Relaxed structures from a DFT study of the etch step (*Ge)(*GeH)Ge(OH)2 + H2O(g) + H2O(g) → (*GeH)Ge(OH)3 + *GeH + H2O(g) (H2O breaking the Ge-Ge back bond, with a second H2O as the proton's relay; once the site has reacted with 1 H2O) on Ge(110), with one H on each top Ge atom

They can include metastable forms, forms that only their symmetry keeps from distorting, and reference structures, such as a clean host or a free molecule. Many lattices were held, and may come from another functional. Learned potentials proposed many of the starting structures, and made any amorphous part.

A slab (60 Ge, 30 H and 4 O atoms), relaxed in r2SCAN+rVV10 with the first 24 atoms held:
94
Lattice="11.9997 0 0 0 11.3135 0 0 0 27.5" pbc="T T F"
H 2 0.518 6
H 6 0.518 6
H 10 0.518 6
H 0 3.724 6
H 4 3.724 6
H 8 3.724 6
H 2 6.175 6
H 6 6.175 6
H 10 6.175 6
H 0 9.381 6
H 4 9.381 6
H 8 9.381 6
Ge 2 1.414 7.253
Ge 6 1.414 7.253
Ge 10 1.414 7.253
Ge 0 2.828 7.253
Ge 4 2.828 7.253
Ge 8 2.828 7.253
Ge 2 7.071 7.253
Ge 6 7.071 7.253
Ge 10 7.071 7.253
Ge 0 8.485 7.253
Ge 4 8.485 7.253
Ge 8 8.485 7.253
Ge 2.011 0.007 9.237
Ge 4.002 4.233 9.248
Ge 7.99 4.239 9.232
Ge 11.996 4.238 9.232
Ge 1.998 5.648 9.23
Ge 5.993 5.66 9.238
Ge 9.997 5.656 9.232
Ge 0.017 9.916 9.224
Ge 7.989 9.906 9.233
Ge 9.998 11.3 9.228
Ge 5.999 0.014 9.267
Ge 4.003 9.901 9.251
Ge 9.992 1.388 11.224
Ge 3.998 2.807 11.247
Ge 8.007 2.821 11.225
Ge 11.99 2.798 11.208
Ge 1.997 7.061 11.219
Ge 5.978 7.084 11.225
Ge 10.022 7.146 11.169
Ge 0.024 8.524 11.22
Ge 7.983 8.501 11.228
Ge 2 1.388 11.254
Ge 5.996 1.396 11.315
Ge 3.978 8.496 11.261
Ge 8.11 4.373 13.098
Ge 10.074 5.765 13.14
Ge 4.031 4.215 13.239
Ge 11.977 4.235 13.167
Ge 1.997 5.592 13.173
Ge 6.028 5.644 13.192
Ge 11.988 9.903 13.249
Ge 9.968 11.307 13.242
Ge 1.987 0.004 13.283
Ge 3.954 9.837 13.325
Ge 7.98 9.876 13.258
Ge 5.961 11.256 13.328
H 6.726 2.565 14.877
Ge 8.165 3.089 15.121
Ge 1.894 1.482 15.231
Ge 9.932 1.452 15.195
Ge 11.911 2.855 15.164
Ge 1.933 6.951 15.162
Ge 5.997 7.006 15.201
Ge 10.004 7.078 15.192
Ge 3.935 8.293 15.246
Ge 0.01 8.443 15.206
Ge 7.979 8.425 15.218
Ge 3.904 2.86 15.277
Ge 5.56 1.062 15.505
O 4.502 11.125 16.312
H 11.899 3.777 16.409
H 8.119 3.964 16.386
H 1.869 6.037 16.412
H 6.044 6.069 16.436
H 10.019 6.107 16.399
H 1.808 0.615 16.507
H 9.892 0.616 16.492
H 3.896 3.8 16.511
H 0.07 9.325 16.478
H 7.98 9.328 16.479
H 3.834 8.949 16.633
O 6.862 1.15 16.752
H 4.036 0.254 17.055
H 6.746 0.432 17.398
H 5.409 10.236 17.608
O 5.904 10.304 18.455
H 6.257 9.43 18.644
O 3.892 0.946 18.785
H 4.273 1.826 18.879
H 4.594 0.341 19.077

A slab (60 Ge, 30 H and 4 O atoms), relaxed in r2SCAN+rVV10 with the first 24 atoms held:
94
Lattice="11.9997 0 0 0 11.3135 0 0 0 27.5" pbc="T T F"
H 2 0.518 6
H 6 0.518 6
H 10 0.518 6
H 0 3.724 6
H 4 3.724 6
H 8 3.724 6
H 2 6.175 6
H 6 6.175 6
H 10 6.175 6
H 0 9.381 6
H 4 9.381 6
H 8 9.381 6
Ge 2 1.414 7.253
Ge 6 1.414 7.253
Ge 10 1.414 7.253
Ge 0 2.828 7.253
Ge 4 2.828 7.253
Ge 8 2.828 7.253
Ge 2 7.071 7.253
Ge 6 7.071 7.253
Ge 10 7.071 7.253
Ge 0 8.485 7.253
Ge 4 8.485 7.253
Ge 8 8.485 7.253
Ge 2.007 0.004 9.237
Ge 9.994 0 9.238
Ge 4.001 4.235 9.247
Ge 7.993 4.241 9.233
Ge 11.997 4.246 9.235
Ge 2.001 5.654 9.238
Ge 5.996 5.652 9.234
Ge 9.994 5.656 9.236
Ge 0.003 9.912 9.228
Ge 4.008 9.904 9.233
Ge 7.99 9.903 9.234
Ge 6 0.016 9.262
Ge 2.002 1.414 11.239
Ge 9.989 1.416 11.235
Ge 4.032 2.789 11.229
Ge 7.97 2.804 11.212
Ge 11.997 2.821 11.222
Ge 2.004 7.08 11.225
Ge 5.993 7.085 11.211
Ge 9.996 7.102 11.208
Ge 0.001 8.498 11.218
Ge 3.999 8.506 11.238
Ge 7.987 8.508 11.241
Ge 6.004 1.335 11.338
Ge 8.02 4.304 13.14
Ge 11.997 4.235 13.217
Ge 4.035 4.268 13.182
Ge 1.997 5.658 13.223
Ge 6.016 5.698 13.229
Ge 10.028 5.697 13.2
Ge 11.982 9.918 13.21
Ge 4.107 9.952 13.208
Ge 7.864 9.955 13.212
Ge 2.029 11.266 13.201
Ge 9.935 11.273 13.202
Ge 5.98 0.222 13.554
Ge 1.936 1.372 15.177
Ge 9.963 1.375 15.186
Ge 11.95 2.78 15.185
Ge 8.22 3.058 15.205
Ge 1.984 7.101 15.192
Ge 6.003 7.096 15.224
Ge 9.99 7.108 15.193
Ge 3.991 8.474 15.154
Ge 7.994 8.501 15.174
Ge 11.99 8.49 15.179
Ge 3.647 3.096 15.295
H 6.795 2.465 15.518
H 6.051 0.249 16.039
H 3.1 4.153 16.298
H 8.446 4.038 16.395
H 0.006 9.388 16.447
H 3.977 9.359 16.436
H 1.997 0.532 16.48
H 9.924 0.55 16.495
H 11.972 3.653 16.467
H 1.96 6.234 16.478
H 5.997 6.155 16.462
H 10.008 6.202 16.451
H 7.995 9.382 16.454
Ge 5.323 2.251 16.858
O 5.869 0.547 16.956
H 6.87 3.804 17.646
O 6.216 3.223 18.056
H 4.899 10.793 18.062
O 4.035 1.948 18.383
H 3.499 10.215 18.375
H 3.966 0.945 18.611
O 4.195 10.769 18.749
H 4.433 2.41 19.136

A slab (60 Ge, 30 H and 4 O atoms), relaxed in r2SCAN+rVV10 with the first 24 atoms held:
94
Lattice="11.9997 0 0 0 11.3135 0 0 0 27.5" pbc="T T F"
H 2 0.518 6
H 6 0.518 6
H 10 0.518 6
H 0 3.724 6
H 4 3.724 6
H 8 3.724 6
H 2 6.175 6
H 6 6.175 6
H 10 6.175 6
H 0 9.381 6
H 4 9.381 6
H 8 9.381 6
Ge 2 1.414 7.253
Ge 6 1.414 7.253
Ge 10 1.414 7.253
Ge 0 2.828 7.253
Ge 4 2.828 7.253
Ge 8 2.828 7.253
Ge 2 7.071 7.253
Ge 6 7.071 7.253
Ge 10 7.071 7.253
Ge 0 8.485 7.253
Ge 4 8.485 7.253
Ge 8 8.485 7.253
Ge 2.007 0.003 9.239
Ge 9.994 0.002 9.237
Ge 0 4.245 9.236
Ge 4.002 4.236 9.249
Ge 7.999 4.24 9.236
Ge 6 5.647 9.229
Ge 2.002 5.655 9.239
Ge 9.999 5.657 9.238
Ge -0.001 9.911 9.229
Ge 4.007 9.9 9.234
Ge 7.994 9.9 9.235
Ge 6 0.009 9.255
Ge 2.003 1.419 11.239
Ge 9.99 1.416 11.233
Ge 4.034 2.793 11.237
Ge 7.975 2.808 11.216
Ge 11.997 2.823 11.228
Ge 1.994 7.084 11.224
Ge 6.002 7.075 11.207
Ge 10.002 7.079 11.228
Ge 4.003 8.489 11.23
Ge 7.997 8.495 11.236
Ge 11.996 8.499 11.221
Ge 6.009 1.342 11.314
Ge 0.008 4.21 13.242
Ge 4.041 4.294 13.182
Ge 8.012 4.258 13.183
Ge 1.991 5.665 13.219
Ge 6.036 5.695 13.225
Ge 10.022 5.656 13.218
Ge 7.88 9.938 13.205
Ge 11.984 9.925 13.209
Ge 4.116 9.955 13.182
Ge 2.042 11.267 13.199
Ge 9.937 11.275 13.197
Ge 5.999 0.21 13.506
Ge 3.986 8.462 15.114
Ge 1.955 1.338 15.206
Ge 9.946 1.365 15.185
Ge 11.953 2.735 15.206
Ge 8.148 2.988 15.247
Ge 1.969 7.115 15.187
Ge 6.009 7.106 15.21
Ge 9.997 7.089 15.19
Ge 8.012 8.491 15.174
Ge 11.977 8.501 15.177
Ge 3.513 3.217 15.322
H 6.783 2.395 15.67
H 5.915 0.215 15.76
H 2.555 4.28 15.932
H 8.5 4.013 16.373
H 3.955 9.321 16.433
H 11.981 9.391 16.446
H 2.045 0.488 16.498
H 9.91 0.498 16.468
H 11.982 3.612 16.484
H 5.966 6.179 16.458
H 10.018 6.206 16.463
H 1.977 6.281 16.491
H 8.034 9.363 16.455
H 5.16 10.452 16.613
O 5.778 11.206 16.702
H 6.977 4.039 17.439
H 5.279 0.818 17.507
Ge 4.728 3.362 17.454
O 6.258 3.996 18.087
O 4.866 1.58 18.188
O 3.609 4.017 18.66
H 5.403 1.611 18.992
H 4.066 4.665 19.209

A slab (60 Ge, 30 H and 4 O atoms), relaxed in r2SCAN+rVV10 with the first 24 atoms held:
94
Lattice="11.9997 0 0 0 11.3135 0 0 0 27.5" pbc="T T F"
H 2 0.518 6
H 6 0.518 6
H 10 0.518 6
H 0 3.724 6
H 4 3.724 6
H 8 3.724 6
H 2 6.175 6
H 6 6.175 6
H 10 6.175 6
H 0 9.381 6
H 4 9.381 6
H 8 9.381 6
Ge 2 1.414 7.253
Ge 6 1.414 7.253
Ge 10 1.414 7.253
Ge 0 2.828 7.253
Ge 4 2.828 7.253
Ge 8 2.828 7.253
Ge 2 7.071 7.253
Ge 6 7.071 7.253
Ge 10 7.071 7.253
Ge 0 8.485 7.253
Ge 4 8.485 7.253
Ge 8 8.485 7.253
Ge 2.008 0 9.237
Ge 9.997 0 9.237
Ge 0.001 4.246 9.233
Ge 7.999 4.248 9.235
Ge 2.001 5.657 9.238
Ge 5.999 5.658 9.241
Ge 10.001 5.66 9.234
Ge 0.002 9.906 9.233
Ge 4 9.893 9.238
Ge 8.002 9.894 9.243
Ge 6 11.302 9.22
Ge 4.002 4.241 9.253
Ge 2.011 1.412 11.234
Ge 6.006 1.383 11.21
Ge 9.996 1.421 11.227
Ge 0.01 2.82 11.222
Ge 7.987 2.822 11.221
Ge 1.994 7.065 11.235
Ge 5.998 7.072 11.238
Ge 10.005 7.074 11.225
Ge 0.001 8.496 11.226
Ge 3.995 8.483 11.24
Ge 4.022 2.816 11.259
Ge 7.997 8.491 11.254
Ge 0.026 4.198 13.234
Ge 8.002 4.259 13.201
Ge 2.013 5.648 13.233
Ge 10.037 5.618 13.185
Ge 4 9.892 13.24
Ge 11.989 9.918 13.218
Ge 2.009 11.309 13.225
Ge 5.987 11.295 13.198
Ge 9.973 11.311 13.212
Ge 4.052 4.263 13.251
Ge 6.027 5.704 13.267
Ge 7.988 9.892 13.269
H 5.912 0.967 14.368
Ge 1.953 1.38 15.227
Ge 9.944 1.394 15.201
Ge 11.95 2.752 15.212
Ge 10.043 7.021 15.154
Ge 2.003 7.113 15.187
Ge 8.067 8.42 15.221
Ge 3.998 8.497 15.236
Ge 11.993 8.471 15.167
Ge 8.127 2.986 15.266
Ge 6.008 7.124 15.265
Ge 3.565 3.191 15.411
H 6.776 2.362 15.67
H 2.624 4.288 15.985
H 8.466 4.008 16.388
H 10.085 6.136 16.424
H 11.964 9.353 16.44
O 6.256 10.679 16.368
H 1.992 0.482 16.484
H 9.912 0.498 16.464
H 11.958 3.66 16.466
H 5.983 6.179 16.493
H 1.941 6.265 16.48
H 8.309 9.231 16.517
H 3.901 9.386 16.493
H 7.105 10.627 16.82
H 5.744 0.015 16.894
Ge 4.716 2.965 17.543
H 6.785 4.049 17.451
O 5.068 1.242 17.907
O 6.052 4.003 18.078
H 4.778 1.046 18.807
O 3.509 3.29 18.809
H 3.625 4.177 19.169

A slab (60 Ge, 30 H and 4 O atoms), relaxed in r2SCAN+rVV10 with the first 24 atoms held:
94
Lattice="11.9997 0 0 0 11.3135 0 0 0 27.5" pbc="T T F"
H 2 0.518 6
H 6 0.518 6
H 10 0.518 6
H 0 3.724 6
H 4 3.724 6
H 8 3.724 6
H 2 6.175 6
H 6 6.175 6
H 10 6.175 6
H 0 9.381 6
H 4 9.381 6
H 8 9.381 6
Ge 2 1.414 7.253
Ge 6 1.414 7.253
Ge 10 1.414 7.253
Ge 0 2.828 7.253
Ge 4 2.828 7.253
Ge 8 2.828 7.253
Ge 2 7.071 7.253
Ge 6 7.071 7.253
Ge 10 7.071 7.253
Ge 0 8.485 7.253
Ge 4 8.485 7.253
Ge 8 8.485 7.253
Ge 2.007 0.002 9.231
Ge 6.004 0 9.24
Ge 9.998 0.001 9.242
Ge 4.001 4.249 9.237
Ge 11.989 4.234 9.232
Ge 1.985 5.645 9.226
Ge 6.005 5.658 9.239
Ge 9.996 5.657 9.239
Ge 0.006 9.91 9.231
Ge 4.002 9.899 9.236
Ge 8.003 9.902 9.236
Ge 7.994 4.232 9.258
Ge 2.007 1.414 11.225
Ge 9.989 1.403 11.248
Ge 4.004 2.832 11.232
Ge 11.99 2.811 11.22
Ge 1.986 7.05 11.216
Ge 6.014 7.08 11.228
Ge 10.02 7.1 11.213
Ge 3.982 8.447 11.205
Ge 0.009 8.519 11.236
Ge 8.013 8.503 11.239
Ge 5.985 1.401 11.251
Ge 7.995 2.821 11.274
Ge 2.009 0.004 13.219
Ge 4.057 4.248 13.228
Ge 11.995 4.226 13.2
Ge 8.032 4.287 13.239
Ge 2 5.601 13.187
Ge 6.033 5.691 13.235
Ge 10.031 5.699 13.199
Ge 3.936 9.803 13.222
Ge 11.978 9.954 13.235
Ge 5.929 11.199 13.178
Ge 9.951 0.047 13.288
Ge 7.987 9.89 13.26
Ge 2.06 1.489 15.155
Ge 0.042 2.819 15.186
Ge 4.098 2.856 15.24
Ge 1.947 6.995 15.156
Ge 6.014 7.078 15.243
Ge 10.028 7.13 15.185
Ge 3.942 8.352 15.203
Ge 0.027 8.493 15.172
Ge 8.007 8.477 15.243
Ge 5.673 0.959 15.344
Ge 10.004 1.492 15.275
Ge 8.441 3.341 15.45
O 7.302 0.707 15.986
H 9.274 4.451 16.129
H 7.16 3.243 16.292
H 2.027 0.575 16.424
H 0.103 3.75 16.425
H 1.891 6.102 16.421
H 10.063 0.605 16.541
H 4.058 3.724 16.521
H 6.02 6.136 16.473
H 10.116 6.284 16.475
H 3.777 9.156 16.506
H 0.076 9.358 16.458
H 8.05 9.371 16.497
H 3.87 0.082 16.618
O 4.829 11.276 16.613
H 7.374 0.682 16.977
H 5.493 10.087 17.713
O 6 9.551 18.363
O 7.693 0.333 18.622
H 8.606 0.033 18.674
H 7.148 10.828 18.694
H 5.366 9.31 19.045

A slab (60 Ge, 30 H and 4 O atoms), relaxed in r2SCAN+rVV10 with the first 24 atoms held:
94
Lattice="11.9997 0 0 0 11.3135 0 0 0 27.5" pbc="T T F"
H 2 0.518 6
H 6 0.518 6
H 10 0.518 6
H 0 3.724 6
H 4 3.724 6
H 8 3.724 6
H 2 6.175 6
H 6 6.175 6
H 10 6.175 6
H 0 9.381 6
H 4 9.381 6
H 8 9.381 6
Ge 2 1.414 7.253
Ge 6 1.414 7.253
Ge 10 1.414 7.253
Ge 0 2.828 7.253
Ge 4 2.828 7.253
Ge 8 2.828 7.253
Ge 2 7.071 7.253
Ge 6 7.071 7.253
Ge 10 7.071 7.253
Ge 0 8.485 7.253
Ge 4 8.485 7.253
Ge 8 8.485 7.253
Ge 2.008 0.005 9.239
Ge 5.996 0.001 9.249
Ge 3.999 4.238 9.246
Ge 7.993 4.242 9.237
Ge 11.996 4.238 9.231
Ge 1.995 5.652 9.232
Ge 5.994 5.66 9.238
Ge 9.999 5.658 9.236
Ge 0.013 9.909 9.228
Ge 3.997 9.895 9.25
Ge 7.993 9.905 9.232
Ge 10 11.301 9.228
Ge 9.999 1.39 11.223
Ge 3.999 2.812 11.243
Ge 8.005 2.807 11.222
Ge 11.994 2.805 11.212
Ge 1.994 7.061 11.225
Ge 5.983 7.087 11.221
Ge 10.016 7.127 11.192
Ge 0.017 8.522 11.233
Ge 7.99 8.499 11.227
Ge 2.003 1.393 11.254
Ge 5.993 1.395 11.273
Ge 3.978 8.492 11.263
Ge 8.05 4.321 13.129
Ge 9.972 0.004 13.242
Ge 4.028 4.221 13.238
Ge 11.971 4.24 13.172
Ge 1.991 5.599 13.182
Ge 6.015 5.654 13.192
Ge 10.035 5.731 13.167
Ge 0.006 9.93 13.248
Ge 2.014 0.017 13.288
Ge 3.973 9.835 13.325
Ge 7.997 9.874 13.255
Ge 5.989 11.257 13.262
Ge 1.95 1.492 15.245
Ge 9.969 1.474 15.192
Ge 11.963 2.861 15.164
Ge 1.958 6.967 15.168
Ge 6.02 7.007 15.203
Ge 10.03 7.102 15.191
Ge 7.998 8.432 15.22
Ge 0.036 8.463 15.19
Ge 3.957 2.893 15.295
Ge 8.311 3.256 15.272
Ge 3.969 8.307 15.27
Ge 5.492 0.979 15.444
H 6.909 2.955 15.846
O 4.295 11.094 15.979
H 8.898 4.288 16.256
H 11.909 3.787 16.405
H 1.867 6.054 16.417
H 6.084 6.061 16.432
H 10.079 6.19 16.439
H 1.796 0.648 16.527
H 9.928 0.621 16.486
H 3.968 3.839 16.519
H 0.077 9.336 16.471
H 7.998 9.334 16.479
H 3.895 8.904 16.687
O 6.669 0.645 16.787
H 7.46 1.195 16.778
H 4.033 11.185 16.932
H 6.455 10.699 18.012
H 6.208 9.209 18.305
O 3.754 11.254 18.604
O 6.168 10.078 18.717
H 4.563 10.738 18.837
H 3.007 10.751 18.942

A slab (60 Ge, 30 H and 4 O atoms), relaxed in r2SCAN+rVV10 with the first 24 atoms held:
94
Lattice="11.9997 0 0 0 11.3135 0 0 0 27.5" pbc="T T F"
H 2 0.518 6
H 6 0.518 6
H 10 0.518 6
H 0 3.724 6
H 4 3.724 6
H 8 3.724 6
H 2 6.175 6
H 6 6.175 6
H 10 6.175 6
H 0 9.381 6
H 4 9.381 6
H 8 9.381 6
Ge 2 1.414 7.253
Ge 6 1.414 7.253
Ge 10 1.414 7.253
Ge 0 2.828 7.253
Ge 4 2.828 7.253
Ge 8 2.828 7.253
Ge 2 7.071 7.253
Ge 6 7.071 7.253
Ge 10 7.071 7.253
Ge 0 8.485 7.253
Ge 4 8.485 7.253
Ge 8 8.485 7.253
Ge 2.01 0.006 9.23
Ge 4.005 4.233 9.249
Ge 7.988 4.235 9.234
Ge 11.991 4.237 9.231
Ge 1.996 5.639 9.225
Ge 5.996 5.659 9.24
Ge 9.993 5.655 9.235
Ge 0.014 9.916 9.225
Ge 4.005 9.906 9.238
Ge 7.991 9.905 9.236
Ge 9.996 11.305 9.233
Ge 6.003 0.017 9.273
Ge 1.999 1.401 11.235
Ge 9.982 1.394 11.232
Ge 8.001 2.837 11.24
Ge 11.983 2.801 11.21
Ge 1.996 7.044 11.215
Ge 5.986 7.08 11.231
Ge 10.022 7.139 11.178
Ge 0.025 8.515 11.216
Ge 3.976 8.473 11.218
Ge 7.987 8.503 11.237
Ge 5.998 1.391 11.333
Ge 4.007 2.808 11.252
Ge 8.111 4.393 13.12
Ge 11.986 4.234 13.173
Ge 2.011 5.576 13.176
Ge 6.03 5.671 13.224
Ge 10.081 5.77 13.16
Ge 11.975 9.896 13.242
Ge 1.978 11.304 13.238
Ge 9.964 11.311 13.249
Ge 4.056 4.204 13.255
Ge 3.935 9.818 13.255
Ge 7.975 9.873 13.272
Ge 5.931 11.223 13.338
H 6.844 2.274 14.529
Ge 8.109 2.995 15.069
Ge 1.941 1.481 15.174
Ge 9.965 1.461 15.205
Ge 11.948 2.849 15.17
Ge 1.924 6.949 15.152
Ge 5.987 7.051 15.237
Ge 9.993 7.086 15.209
Ge 3.908 8.313 15.192
Ge 0.004 8.442 15.205
Ge 3.977 2.824 15.289
Ge 7.98 8.451 15.252
Ge 5.596 0.982 15.565
H 1.882 0.567 16.439
H 7.762 3.76 16.355
H 11.98 3.76 16.423
H 1.892 6.05 16.414
H 10.022 6.107 16.41
H 9.938 0.631 16.504
O 7.08 1.009 16.546
H 3.899 3.745 16.532
H 5.994 6.113 16.469
H 3.722 9.084 16.509
H 0.094 9.33 16.472
H 8.005 9.373 16.49
H 3.737 11.215 16.587
O 4.694 11.201 16.721
H 6.965 0.729 17.489
H 5.33 9.883 17.699
O 5.802 9.273 18.311
H 5.111 8.841 18.821
H 6.689 10.608 19.022
O 7.086 0.188 19.125
H 8.009 0.037 19.348

A slab (60 Ge, 30 H and 4 O atoms), relaxed in r2SCAN+rVV10 with the first 24 atoms held:
94
Lattice="11.9997 0 0 0 11.3135 0 0 0 27.5" pbc="T T F"
H 2 0.518 6
H 6 0.518 6
H 10 0.518 6
H 0 3.724 6
H 4 3.724 6
H 8 3.724 6
H 2 6.175 6
H 6 6.175 6
H 10 6.175 6
H 0 9.381 6
H 4 9.381 6
H 8 9.381 6
Ge 2 1.414 7.253
Ge 6 1.414 7.253
Ge 10 1.414 7.253
Ge 0 2.828 7.253
Ge 4 2.828 7.253
Ge 8 2.828 7.253
Ge 2 7.071 7.253
Ge 6 7.071 7.253
Ge 10 7.071 7.253
Ge 0 8.485 7.253
Ge 4 8.485 7.253
Ge 8 8.485 7.253
Ge 2.01 0.008 9.231
Ge 4.002 4.232 9.249
Ge 7.987 4.236 9.232
Ge 11.99 4.238 9.23
Ge 1.995 5.642 9.226
Ge 5.994 5.658 9.239
Ge 9.992 5.657 9.234
Ge 0.016 9.917 9.223
Ge 4.004 9.907 9.236
Ge 7.991 9.906 9.234
Ge 9.997 11.303 9.231
Ge 6.004 0.018 9.274
Ge 1.996 1.402 11.237
Ge 9.983 1.394 11.227
Ge 4.005 2.806 11.249
Ge 8.001 2.833 11.233
Ge 11.982 2.803 11.209
Ge 1.994 7.048 11.216
Ge 5.984 7.081 11.226
Ge 10.023 7.144 11.173
Ge 0.024 8.519 11.216
Ge 3.975 8.477 11.218
Ge 7.986 8.505 11.234
Ge 5.997 1.392 11.336
Ge 8.122 4.389 13.108
Ge 9.964 0.001 13.246
Ge 11.991 4.236 13.173
Ge 2.015 5.581 13.178
Ge 6.036 5.657 13.206
Ge 10.088 5.772 13.15
Ge 11.974 9.898 13.244
Ge 1.977 11.306 13.241
Ge 4.055 4.203 13.251
Ge 3.943 9.829 13.251
Ge 7.976 9.878 13.265
Ge 5.937 11.232 13.346
H 6.788 2.373 14.599
Ge 8.117 3.019 15.074
Ge 1.926 1.485 15.178
Ge 9.95 1.457 15.207
Ge 11.932 2.851 15.172
Ge 1.936 6.958 15.154
Ge 6.001 7.046 15.206
Ge 10.003 7.082 15.203
Ge 3.925 8.317 15.179
Ge 0.01 8.446 15.209
Ge 7.993 8.449 15.238
Ge 3.963 2.828 15.287
Ge 5.591 0.995 15.575
H 1.871 0.572 16.443
H 7.839 3.822 16.357
H 11.97 3.763 16.423
H 1.912 6.062 16.419
H 10.026 6.101 16.402
H 9.919 0.627 16.505
H 3.888 3.755 16.527
H 5.999 6.125 16.454
H 3.776 9.085 16.504
H 0.085 9.331 16.477
H 7.997 9.351 16.494
O 7.067 1.071 16.556
H 3.711 11.287 16.605
O 4.669 11.227 16.728
H 7.1 0.519 17.381
H 5.042 10.031 17.938
H 5.345 8.569 18.347
O 5.348 9.469 18.685
O 7.556 10.948 18.747
H 6.817 10.304 18.861
H 7.556 0.174 19.543

A slab (60 Ge, 28 H and 3 O atoms), relaxed in r2SCAN+rVV10 with the first 24 atoms held:
91
Lattice="11.9997 0 0 0 11.3135 0 0 0 27.5" pbc="T T F"
H 2 0.518 6
H 6 0.518 6
H 10 0.518 6
H 0 3.724 6
H 4 3.724 6
H 8 3.724 6
H 2 6.175 6
H 6 6.175 6
H 10 6.175 6
H 0 9.381 6
H 4 9.381 6
H 8 9.381 6
Ge 2 1.414 7.253
Ge 6 1.414 7.253
Ge 10 1.414 7.253
Ge 0 2.828 7.253
Ge 4 2.828 7.253
Ge 8 2.828 7.253
Ge 2 7.071 7.253
Ge 6 7.071 7.253
Ge 10 7.071 7.253
Ge 0 8.485 7.253
Ge 4 8.485 7.253
Ge 8 8.485 7.253
Ge 2.005 0.006 9.237
Ge 7.997 4.246 9.233
Ge 11.998 4.244 9.235
Ge 1.997 5.655 9.24
Ge 5.994 5.653 9.236
Ge 9.999 5.657 9.236
Ge 0.009 9.904 9.234
Ge 3.999 9.898 9.237
Ge 8.001 9.898 9.236
Ge 6.002 11.31 9.23
Ge 10.003 11.312 9.238
Ge 3.996 4.238 9.254
Ge 2 1.414 11.236
Ge 6.006 1.402 11.224
Ge 10 1.417 11.229
Ge 0.001 2.834 11.235
Ge 8 2.83 11.225
Ge 1.997 7.05 11.247
Ge 5.99 7.063 11.23
Ge 10.011 7.085 11.218
Ge 0.007 8.493 11.229
Ge 3.989 8.476 11.23
Ge 7.995 8.477 11.229
Ge 4.01 2.816 11.262
Ge 0.004 4.227 13.249
Ge 8.031 4.291 13.186
Ge 6.015 5.673 13.246
Ge 10.033 5.688 13.214
Ge 3.988 9.878 13.226
Ge 7.986 9.879 13.227
Ge 11.988 9.911 13.221
Ge 2 11.307 13.221
Ge 5.985 11.268 13.177
Ge 9.971 11.305 13.214
Ge 4.047 4.216 13.284
Ge 2.02 5.633 13.258
H 5.948 0.842 14.428
Ge 1.929 1.383 15.212
Ge 9.941 1.394 15.202
Ge 11.939 2.762 15.206
Ge 8.144 3.004 15.23
Ge 1.987 7.096 15.216
Ge 5.999 7.094 15.227
Ge 10.005 7.098 15.207
Ge 3.992 8.475 15.221
Ge 8 8.479 15.222
Ge 11.996 8.49 15.196
Ge 3.673 3.057 15.432
H 6.766 2.379 15.49
H 2.955 4.172 16.241
H 8.401 3.995 16.397
H 1.934 0.468 16.457
H 9.906 0.512 16.472
H 11.955 3.653 16.472
H 1.949 6.238 16.503
H 5.998 6.166 16.471
H 10.027 6.185 16.458
H 0.003 9.394 16.454
H 3.99 9.391 16.468
H 8.006 9.399 16.466
O 5.748 0.59 16.954
Ge 5.005 2.183 17.269
H 6.787 3.652 17.629
H 5.526 0.012 17.695
O 6.087 3.268 18.171
O 3.8 1.811 18.529
H 3.886 2.442 19.253

A slab (60 Ge, 28 H and 3 O atoms), relaxed in r2SCAN+rVV10 with the first 24 atoms held:
91
Lattice="11.9997 0 0 0 11.3135 0 0 0 27.5" pbc="T T F"
H 2 0.518 6
H 6 0.518 6
H 10 0.518 6
H 0 3.724 6
H 4 3.724 6
H 8 3.724 6
H 2 6.175 6
H 6 6.175 6
H 10 6.175 6
H 0 9.381 6
H 4 9.381 6
H 8 9.381 6
Ge 2 1.414 7.253
Ge 6 1.414 7.253
Ge 10 1.414 7.253
Ge 0 2.828 7.253
Ge 4 2.828 7.253
Ge 8 2.828 7.253
Ge 2 7.071 7.253
Ge 6 7.071 7.253
Ge 10 7.071 7.253
Ge 0 8.485 7.253
Ge 4 8.485 7.253
Ge 8 8.485 7.253
Ge 2.007 0.006 9.236
Ge 6.004 -0.001 9.232
Ge 7.994 4.244 9.233
Ge 11.995 4.243 9.234
Ge 1.995 5.654 9.24
Ge 5.992 5.652 9.236
Ge 9.995 5.655 9.232
Ge 0.011 9.904 9.235
Ge 4.001 9.899 9.236
Ge 8.002 9.899 9.236
Ge 10.004 11.312 9.238
Ge 3.994 4.238 9.257
Ge 1.998 1.417 11.231
Ge 6.007 1.406 11.226
Ge 9.996 1.416 11.229
Ge 8 2.835 11.229
Ge 11.998 2.834 11.232
Ge 1.999 7.049 11.248
Ge 5.991 7.059 11.231
Ge 10.01 7.084 11.211
Ge 0.006 8.489 11.226
Ge 3.991 8.472 11.225
Ge 7.995 8.476 11.228
Ge 4.009 2.819 11.269
Ge 0.002 4.232 13.242
Ge 8.039 4.283 13.201
Ge 6.027 5.671 13.25
Ge 10.03 5.69 13.206
Ge 3.984 9.878 13.217
Ge 7.985 9.878 13.227
Ge 11.979 9.907 13.218
Ge 1.991 11.3 13.207
Ge 5.982 11.265 13.175
Ge 9.966 11.308 13.217
Ge 4.051 4.222 13.293
Ge 2.02 5.634 13.264
H 5.943 0.83 14.434
Ge 1.912 1.375 15.195
Ge 9.922 1.403 15.201
Ge 11.927 2.762 15.192
Ge 1.988 7.101 15.223
Ge 6.002 7.089 15.233
Ge 10.003 7.096 15.203
Ge 3.998 8.475 15.212
Ge 7.999 8.478 15.224
Ge 11.993 8.491 15.198
Ge 8.134 3.022 15.261
H 6.755 2.387 15.449
Ge 3.675 3.028 15.429
H 2.98 4.124 16.289
H 1.904 0.459 16.44
H 8.408 4.002 16.417
H 9.92 0.513 16.467
H 11.964 3.651 16.462
H 1.958 6.24 16.508
H 5.99 6.168 16.477
H 10.026 6.181 16.452
H 3.996 9.401 16.457
H 8.009 9.399 16.468
H 11.996 9.397 16.454
O 6.002 0.639 17.045
Ge 5.026 2.118 17.234
H 5.566 11.242 17.534
O 6.022 3.388 17.986
O 3.868 1.517 18.464
H 6.59 3.01 18.668
H 3.339 2.224 18.848
